Computed values

compound	system	functional	remark	result
dissociation of adsorbed CH2N into adsorbed HCN and an adsorbed H atom on Si-terminated IrSi(011) (axes b < a < c)	-	harmonic transition-state theory on RPBE//rev-vdW-DF2	-	log10 of the rate constant of the forward reaction in s⁻¹ at 200 °C -2.3; log10 of the rate constant of the forward reaction in s⁻¹ at 300 °C 0.1; log10 of the rate constant of the forward reaction in s⁻¹ at 400 °C 1.8; log10 of the reverse rate coefficient in s⁻¹ per surface site at 300 °C, for unit coverages of the reacting species 2.9
reaction AlH3(N(CH3)3)* → AlH2(N(CH3)3)* + H* on Al-terminated θ-CuAl2(001) precovered with 8.2 Cl per nm²	1.46 nm² surface supercell	harmonic transition-state theory on RPBE//rev-vdW-DF2	the surface itself rearranges; the saddle has no imaginary mode on a rigid slab; the layer rearranges into a higher form than its reference, and a lower one may exist; may be too fast, as any rise to the separated fragments isn't counted	log10 of the rate constant of the forward reaction in s⁻¹ at 200 °C 8.1; log10 of the rate constant of the forward reaction in s⁻¹ at 300 °C 9.0; log10 of the rate constant of the forward reaction in s⁻¹ at 400 °C 9.6
elementary step CH3NH2* → CH2NH2* + H* at the Al/Sc-terminated (111) surface of Al3Sc	-	harmonic transition-state theory on r2SCAN+rVV10//rev-vdW-DF2	the same calculation in rev-vdW-DF2 missed its lab check on barriers	log10 of the rate constant of the forward reaction in s⁻¹ at 200 °C -1.5; log10 of the rate constant of the forward reaction in s⁻¹ at 300 °C 0.9; log10 of the rate constant of the forward reaction in s⁻¹ at 400 °C 2.6; log10 of the reverse rate coefficient in s⁻¹ per surface site at 300 °C, for unit coverages of the reacting species 1.3; log10 of the reactive sticking coefficient at 300 °C -5.1
step in which adsorbed CHC and adsorbed O react to give adsorbed C2 and adsorbed OH on Ru(0001)	-	harmonic transition-state theory on r2SCAN+rVV10//rev-vdW-DF2	the same calculation in rev-vdW-DF2 missed its lab check on barriers	log₁₀(k1/s⁻¹), forward step, per site with θ = 1 for each adsorbed reactant, T = 200 °C -9.7; log₁₀(k1/s⁻¹), forward step, per site with θ = 1 for each adsorbed reactant, T = 300 °C -5.6; log₁₀(k1/s⁻¹), forward step, per site with θ = 1 for each adsorbed reactant, T = 400 °C -2.7; log10 of the reverse rate coefficient in s⁻¹ per surface site at 300 °C, for unit coverages of the reacting species 4.6
the reaction Si2H6* + Cl* → SiH3SiH2* + HCl* on Rh(111) precovered with 4.0 Cl per nm²	1.01 nm² cell	harmonic transition-state theory on r2SCAN+rVV10//rev-vdW-DF2	the same calculation in rev-vdW-DF2 missed its lab check on clean surfaces' barriers; it may split as it lands; the path may rise further; only an estimate, as no saddle converged; the slab's lower magnetic state isn't used; further bonds break past the saddle	log₁₀(k1/s⁻¹), forward step, per site with θ = 1 for each adsorbed reactant, T = 200 °C 12.3; log₁₀(k1/s⁻¹), forward step, per site with θ = 1 for each adsorbed reactant, T = 300 °C 12.2; log₁₀(k1/s⁻¹), forward step, per site with θ = 1 for each adsorbed reactant, T = 400 °C 12.2
loss of one Br atom from adsorbed SiBr2 to the Mo(111) surface, leaving SiBr* and Br*	-	harmonic transition-state theory on r2SCAN+rVV10//rev-vdW-DF2	the same calculation in rev-vdW-DF2 missed its lab check on barriers; a reactant or product has no intact minimum; further bonds break past the saddle	log10 of the rate constant of the forward reaction in s⁻¹ at 200 °C 12.0; log10 of the rate constant of the forward reaction in s⁻¹ at 300 °C 12.1; log10 of the rate constant of the forward reaction in s⁻¹ at 400 °C 12.2; log10 of the reactive sticking coefficient at 300 °C 0.0
reaction Ta((CH3)3CN)(N(CH3)2)3(NH)* + H* → Ta((CH3)3CN)(N(CH3)2)2(NH)* + HN(CH3)2* on N-terminated ε-TaN(10-11)	-	harmonic transition-state theory on RPBE//rev-vdW-DF2	a much lower path may exist	log₁₀(k1/s⁻¹), forward step, per site with θ = 1 for each adsorbed reactant, T = 200 °C -13.0; log₁₀(k1/s⁻¹), forward step, per site with θ = 1 for each adsorbed reactant, T = 300 °C -8.4; log₁₀(k1/s⁻¹), forward step, per site with θ = 1 for each adsorbed reactant, T = 400 °C -5.1; log10 of the reverse rate coefficient in s⁻¹ per surface site at 300 °C, for unit coverages of the reacting species -18.0
*CH3CHCH → *CH2CHCH + *H on C54-TiSi2(111) (Si-terminated)	-	harmonic transition-state theory on RPBE//rev-vdW-DF2	-	log10 of the rate constant of the forward reaction in s⁻¹ at 200 °C -1.3; log10 of the rate constant of the forward reaction in s⁻¹ at 300 °C 1.1; log10 of the rate constant of the forward reaction in s⁻¹ at 400 °C 2.8; log10 of the reverse rate coefficient in s⁻¹ per surface site at 300 °C, for unit coverages of the reacting species 3.8
reaction AlH3(N(CH3)3)* → AlH3* + N(CH3)3* on Al/Ni-terminated NiAl(110) precovered with 4.3 CO per nm²	0.94 nm² surface supercell	harmonic transition-state theory on RPBE//rev-vdW-DF2	may be too fast, as any rise to the separated fragments isn't counted	log10 of the rate constant of the forward reaction in s⁻¹ at 200 °C 6.5; log10 of the rate constant of the forward reaction in s⁻¹ at 300 °C 7.8; log10 of the rate constant of the forward reaction in s⁻¹ at 400 °C 8.7; log10(reaction probability per collision from the gas) at 300 °C, site blocking by the layer ignored -3.1
Mo(NH2)F* dissociation to Mo(NH2)* and F* on the Mo/N termination of β-Mo2N(001)	-	harmonic transition-state theory on optB88-vdW//rev-vdW-DF2	the same calculation in rev-vdW-DF2 missed its lab check on barriers; the program warned about an electronic state	log10 of the rate constant of the forward reaction in s⁻¹ at 200 °C 1.1; log10 of the rate constant of the forward reaction in s⁻¹ at 300 °C 3.2; log10 of the rate constant of the forward reaction in s⁻¹ at 400 °C 4.7; log10 of the reverse rate coefficient in s⁻¹ per surface site at 300 °C, for unit coverages of the reacting species 10.0
AlH(N(CH3)3)* → AlH* + N(CH3)3* on the W(110) surface	-	harmonic transition-state theory on optB88-vdW//rev-vdW-DF2	the same calculation in rev-vdW-DF2 missed its lab check on barriers	log10 of the rate constant of the forward reaction in s⁻¹ at 200 °C 2.1; log10 of the rate constant of the forward reaction in s⁻¹ at 300 °C 4.1; log10 of the rate constant of the forward reaction in s⁻¹ at 400 °C 5.4; log10 of the reverse rate coefficient in s⁻¹ per surface site at 300 °C, for unit coverages of the reacting species 7.8
elementary step AlH(CH3)Br* → AlHBr* + CH3* on Al-terminated γ-phase TiAl(110)	-	harmonic transition-state theory on optB88-vdW//rev-vdW-DF2	the same calculation in rev-vdW-DF2 missed its lab check on barriers	log10 of the rate constant of the forward reaction in s⁻¹ at 200 °C 8.0; log10 of the rate constant of the forward reaction in s⁻¹ at 300 °C 8.8; log10 of the rate constant of the forward reaction in s⁻¹ at 400 °C 9.3; log10 of the reverse rate coefficient in s⁻¹ per surface site at 300 °C, for unit coverages of the reacting species 11.4; log10 of the reactive sticking coefficient at 300 °C 0.0
SiF2CH3(ads) → CH3(ads) + SiF2(ads) on Mo3Si(110) with Si termination	-	harmonic transition-state theory on RPBE//rev-vdW-DF2	-	log10 of the rate constant of the forward reaction in s⁻¹ at 200 °C 3.9; log10 of the rate constant of the forward reaction in s⁻¹ at 300 °C 5.4; log10 of the rate constant of the forward reaction in s⁻¹ at 400 °C 6.4; log10 of the reverse rate coefficient in s⁻¹ per surface site at 300 °C, for unit coverages of the reacting species 6.0
elementary step SiHCH3* → CH3* + SiH* on NiSi(111) with mixed Ni/Si termination	-	harmonic transition-state theory on RPBE//rev-vdW-DF2	-	log10 of the rate constant of the forward reaction in s⁻¹ at 200 °C 0.3; log10 of the rate constant of the forward reaction in s⁻¹ at 300 °C 2.4; log10 of the rate constant of the forward reaction in s⁻¹ at 400 °C 3.9; log10 of the reverse rate coefficient in s⁻¹ per surface site at 300 °C, for unit coverages of the reacting species -4.9
CC(O)O* → CO2* + C* on Ir(111)	-	harmonic transition-state theory on rev-vdW-DF2	this method missed its lab check on barriers	log10 of the rate constant of the forward reaction in s⁻¹ at 200 °C 8.1; log10 of the rate constant of the forward reaction in s⁻¹ at 300 °C 9.1; log10 of the rate constant of the forward reaction in s⁻¹ at 400 °C 9.8; log10 of the reverse rate coefficient in s⁻¹ per surface site at 300 °C, for unit coverages of the reacting species 4.7
Ti(CH3C(CH2)CH3)I3* dissociation to TiI3* and CH3C(CH2)CH3* on Al-terminated Al3Ti(110)	-	harmonic transition-state theory on RPBE//rev-vdW-DF2	the saddle has no imaginary mode on a rigid slab	log10 of the rate constant of the forward reaction in s⁻¹ at 200 °C 11.3; log10 of the rate constant of the forward reaction in s⁻¹ at 300 °C 11.7; log10 of the rate constant of the forward reaction in s⁻¹ at 400 °C 11.9; log10 of the reverse rate coefficient in s⁻¹ per surface site at 300 °C, for unit coverages of the reacting species 3.9
CHCC(ads) → CH(ads) + C2(ads) on CoSi2(111) (Si termination, Si precoverage 16.1 nm⁻²)	1.12 nm² surface supercell	harmonic transition-state theory on r2SCAN+rVV10//rev-vdW-DF2	the same calculation in rev-vdW-DF2 missed its lab check on clean surfaces' barriers; the barrier may be too high, as the path starts above the reactants' lowest state; the surface itself rearranges	log10 of the rate constant of the forward reaction in s⁻¹ at 200 °C -14.1; log10 of the rate constant of the forward reaction in s⁻¹ at 300 °C -9.4; log10 of the rate constant of the forward reaction in s⁻¹ at 400 °C -6.2
surface reaction CH3CH* → CH3C* + H* on the Si-terminated MnP-type RhSi(011) surface (axes b < a < c)	-	harmonic transition-state theory on r2SCAN+rVV10//rev-vdW-DF2	the same calculation in rev-vdW-DF2 missed its lab check on barriers	log10 of the rate constant of the forward reaction in s⁻¹ at 200 °C 0.7; log10 of the rate constant of the forward reaction in s⁻¹ at 300 °C 2.9; log10 of the rate constant of the forward reaction in s⁻¹ at 400 °C 4.5; log10 of the reverse rate coefficient in s⁻¹ per surface site at 300 °C, for unit coverages of the reacting species 9.6
the reaction SiHBr* → SiBr* + H* on Si-terminated tetragonal MoSi2(112)	-	harmonic transition-state theory on rev-vdW-DF2	this method missed its lab check on barriers; the barrier may be too low, as DFT didn't follow the whole path	log10 of the rate constant of the forward reaction in s⁻¹ at 200 °C 7.1; log10 of the rate constant of the forward reaction in s⁻¹ at 300 °C 8.1; log10 of the rate constant of the forward reaction in s⁻¹ at 400 °C 8.8
Si3H8* → SiH3SiH2* + SiH3* on Si-terminated PtSi(011) (lattice parameters b < a < c)	-	harmonic transition-state theory on r2SCAN+rVV10//rev-vdW-DF2	the same calculation in rev-vdW-DF2 missed its lab check on barriers	log10 of the rate constant of the forward reaction in s⁻¹ at 200 °C 7.0; log10 of the rate constant of the forward reaction in s⁻¹ at 300 °C 7.9; log10 of the rate constant of the forward reaction in s⁻¹ at 400 °C 8.6; log10 of the reverse rate coefficient in s⁻¹ per surface site at 300 °C, for unit coverages of the reacting species -7.9; log10 of the reactive sticking coefficient at 300 °C -4.3
elementary step Hf(NH)I2* → HfNI2* + H* at the Hf/N-terminated (100) surface of HfN	-	harmonic transition-state theory on rev-vdW-DF2	this method missed its lab check on barriers; the program warned about an electronic state; the barrier may be too low, as DFT didn't follow the whole path	log10 of the rate constant of the forward reaction in s⁻¹ at 200 °C 3.7; log10 of the rate constant of the forward reaction in s⁻¹ at 300 °C 5.3; log10 of the rate constant of the forward reaction in s⁻¹ at 400 °C 6.4; log10 of the reverse rate coefficient in s⁻¹ per surface site at 300 °C, for unit coverages of the reacting species 4.9
the reaction SiBr2I* → SiBr2* + I* on Si-terminated NbSi2(10-12)	-	harmonic transition-state theory on RPBE//rev-vdW-DF2	-	log10 of the rate constant of the forward reaction in s⁻¹ at 200 °C 11.5; log10 of the rate constant of the forward reaction in s⁻¹ at 300 °C 11.7; log10 of the rate constant of the forward reaction in s⁻¹ at 400 °C 11.8; log10 of the reverse rate coefficient in s⁻¹ per surface site at 300 °C, for unit coverages of the reacting species 8.4
the reaction CH3CH2CH2* → CH3CHCH2* + H* on Al-terminated Al3Ta(110)	-	harmonic transition-state theory on RPBE//rev-vdW-DF2	-	log10 of the rate constant of the forward reaction in s⁻¹ at 200 °C 2.4; log10 of the rate constant of the forward reaction in s⁻¹ at 300 °C 4.3; log10 of the rate constant of the forward reaction in s⁻¹ at 400 °C 5.6; log10 of the reverse rate coefficient in s⁻¹ per surface site at 300 °C, for unit coverages of the reacting species 11.4
Si(CH3)2(OC(CH3)(CHC(CH3)(O)))* → acac* + Si(CH3)2* on Ni(111)	acac: acetylacetonate	harmonic transition-state theory on r2SCAN+rVV10//rev-vdW-DF2	the same calculation in rev-vdW-DF2 missed its lab check on barriers	log10 of the rate constant of the forward reaction in s⁻¹ at 200 °C 7.5; log10 of the rate constant of the forward reaction in s⁻¹ at 300 °C 8.5; log10 of the rate constant of the forward reaction in s⁻¹ at 400 °C 9.2; log10 of the reverse rate coefficient in s⁻¹ per surface site at 300 °C, for unit coverages of the reacting species 9.2